{"formula": "trigonal MgLaNi2Bi2", "sg": "No. 164", "xc": "r²SCAN", "density of states within about 0.2 eV of the Fermi level [states/eV per atom]": 0.579}
{"formula": "AuAg", "sg": "R-3m", "xc": "r²SCAN", "density of states within about 0.2 eV of the Fermi level [states/eV per atom]": 0.263, "mean Fermi velocity [10⁵ m/s]": 14.14, "energy relative to the P21/m structure [meV/atom]": 15.21}
{"formula": "orthorhombic PdSn4", "sg": "No. 68", "case": "(001) in-plane biaxial strain of +2%", "xc": "r²SCAN", "remark": "doubtful", "density of states within about 0.2 eV of the Fermi level [states/eV per atom]": 0.341, "energy relative to the unstrained cell [meV/atom]": 2.779}
{"formula": "tetragonal Pd5ZnBi", "sg": "No. 123", "case": "(001) plane strained biaxially by +3%, remaining dimensions unchanged", "xc": "r²SCAN+rVV10", "remark": "doubtful", "density of states within about 0.2 eV of the Fermi level [states/eV per atom]": 0.613}
{"formula": "VCu3", "sg": "Pm-3m", "case": "on the lattice of VIr3", "xc": "HSE06", "density of states within about 0.2 eV of the Fermi level [states/eV per atom]": 0.274, "spin polarisation near the Fermi level [%]": -20.82, "largest spin moment on one atom [μB]": 2.787}
{"formula": "orthorhombic AuPd4NiSn2", "sg": "No. 38", "xc": "GGA-PBEsol", "density of states within about 0.2 eV of the Fermi level [states/eV per atom]": 0.441}
{"formula": "tetragonal MoPt4Ni4", "sg": "No. 139", "xc": "AM05", "density of states within about 0.2 eV of the Fermi level [states/eV per atom]": 1.274}
{"formula": "MoGaO4", "sg": "Cmmm", "xc": "PBEsol+SOC", "density of states within about 0.2 eV of the Fermi level [states/eV per atom]": 0.243}
{"formula": "tetragonal PbAl2SnO6", "sg": "No. 123", "xc": "AM05", "density of states within about 0.2 eV of the Fermi level [states/eV per atom]": 0.242}
{"formula": "rhombohedral Ti2Cr2C3", "sg": "No. 166", "xc": "HSE06", "remark": "doubtful: a missing or small moment may come from starting with too little spin, or none", "density of states within about 0.2 eV of the Fermi level [states/eV per atom]": 0.525}
{"formula": "CoPdNi2Si4", "sg": "Pm", "case": "+1.5% biaxial strain in the (001) plane", "xc": "rev-vdW-DF2", "density of states within about 0.2 eV of the Fermi level [states/eV per atom]": 0.271}
{"formula": "tetragonal VNi7Ge2", "sg": "No. 139", "case": "external pressure of 6 GPa", "xc": "optB88-vdW", "density of states within about 0.2 eV of the Fermi level [states/eV per atom]": 0.454}
{"formula": "Au5Al2", "sg": "I4/mmm", "case": "at 2.5 GPa", "xc": "GGA-PBEsol", "density of states within about 0.2 eV of the Fermi level [states/eV per atom]": 0.276}
{"formula": "orthorhombic Ta3Nb3Pt2", "sg": "No. 25", "xc": "LDA", "density of states within about 0.2 eV of the Fermi level [states/eV per atom]": 1.173}
{"formula": "Ti4NiAu3", "sg": "P4/mmm", "xc": "GGA-PBEsol", "density of states within about 0.2 eV of the Fermi level [states/eV per atom]": 1.258}
{"formula": "tetragonal Nb2CoCu", "sg": "No. 139", "case": "uniaxial strain ∥ [110]: +1.5%", "xc": "r²SCAN", "density of states within about 0.2 eV of the Fermi level [states/eV per atom]": 0.885, "energy relative to the unstrained cell [meV/atom]": 2.529, "uniaxial stress, positive in tension [GPa]": 3.549}
{"formula": "tetragonal Nb3Ga2", "sg": "No. 127", "xc": "r²SCAN", "density of states within about 0.2 eV of the Fermi level [states/eV per atom]": 0.378}
{"formula": "orthorhombic Mn4FeNi3", "sg": "No. 47", "xc": "BEEF-vdW", "density of states within about 0.2 eV of the Fermi level [states/eV per atom]": 0.802, "spin polarisation near the Fermi level [%]": 7.66, "largest spin moment on one atom [μB]": 3.469}
{"formula": "MnCoB2", "sg": "Pmc21", "xc": "HSEsol", "density of states within about 0.2 eV of the Fermi level [states/eV per atom]": 0.214, "spin polarisation near the Fermi level [%]": 22.45, "largest spin moment on one atom [μB]": 2.938}
{"formula": "tetragonal Mg2Nb2Sc", "sg": "No. 139", "case": "at the lattice parameters of Mg2Hf2Sc", "xc": "GGA-PBEsol", "density of states within about 0.2 eV of the Fermi level [states/eV per atom]": 0.823, "elastic constant C11 [GPa]": 106.3, "elastic constant C12 [GPa]": 8.93, "elastic constant C13 [GPa]": 50.20, "elastic constant C33 [GPa]": 41.94, "elastic constant C44 [GPa]": 54.67}
{"formula": "AlB2-type hafnium diboride", "sg": "No. 191", "case": "uniaxial strain ∥ [1-100]: +1%", "xc": "r²SCAN", "density of states within about 0.2 eV of the Fermi level [states/eV per atom]": 0.101, "energy relative to the unstrained cell [meV/atom]": 1.800, "uniaxial stress, positive in tension [GPa]": 5.822}
{"formula": "monoclinic InGa3N3Sb", "sg": "No. 8", "xc": "r²SCAN", "density of states within about 0.2 eV of the Fermi level [states/eV per atom]": 0.171}
{"formula": "orthorhombic Ag6Au2In", "sg": "No. 71", "xc": "r²SCAN+rVV10", "density of states within about 0.2 eV of the Fermi level [states/eV per atom]": 0.252}
{"formula": "tetragonal Ti4RuRh", "sg": "No. 123", "case": "at the lattice parameters of Zr4RuRh", "xc": "LDA", "density of states within about 0.2 eV of the Fermi level [states/eV per atom]": 1.273}